Calculated properties

Mo3CrN4 (space group P-6m2), +0.8% biaxial strain in the (0001) plane | DFT-PBEsol | calculated band gap: 0.00 eV
HgZnS2 (space group P3m1) | DFT (LDA) | calculated band gap: 0.32 eV
cubic WO3 | DFT-r2SCAN | calculated band gap: 0.92 eV [measured: WO3 (P21/c): band gap = 2.75 eV (crystalline)]
ordered Cd0.75Zn0.25S (space group Cm) | optB88-vdW | calculated band gap: 1.24 eV
ordered W0.75Mo0.25S0.5Se1.5 (space group Pm), +3% uniaxial strain along [010], other dimensions held | HSE06@PBE | calculated band gap: 1.28 eV
BaZrS2F2 (space group P4mm) | DFT-PBEsol | calculated band gap: 0.20 eV
Ba3SnO4, sheet, +1% uniaxial strain along a shortest lattice vector | DFT-PBEsol (remark: doubtful) | calculated band gap: 0.69 eV
Fe2Co3Ni3 (space group P-4m2), -2.4% biaxial strain in the (001) plane | DFT-PBEsol | calculated band gap: 0.00 eV
KEuHfWO6 (space group F-43m), at 6 GPa | PW91+U | calculated band gap: 0.00 eV
ordered Cd0.75Zn0.25Te (space group Cm), +1.5% biaxial strain in the (001) plane | PW91 | calculated band gap: 0.61 eV
Ba5P4 (space group Pnma), +1.6% uniaxial strain along [001], other dimensions held | B3LYP | calculated band gap: 2.26 eV
InGaAlP3 (space group P3m1), on the lattice of InGaAlAs3 | DFT-HSE06 | calculated band gap: 1.47 eV